Calculated properties

crystal	space group	theory	remark	result
Ba₂AuO₂Cl	R3̄m, No. 166	PBEsol	doubtful	direction-averaged hole mass mh (harmonic mean) 3.913 m₀
Mg4Te3S	P-43m	vdW-DF3-opt2	doubtful	direction-averaged hole mass mh (harmonic mean) 0.617 m₀
K2CdSnS4	C2	TASK	-	direction-averaged hole mass mh (harmonic mean) 1.325 m₀
ordered LiIn₀.₅Al₀.₅SSe	C2, No. 5	PBEsol	-	direction-averaged hole mass mh (harmonic mean) 0.603 m₀; Voigt–Reuss–Hill shear modulus 17.00 GPa; Young's modulus (Voigt–Reuss–Hill average) 44.60 GPa; Poisson's ratio (Voigt–Reuss–Hill average) 0.312; longitudinal wave speed cL in a polycrystal 4.227 km/s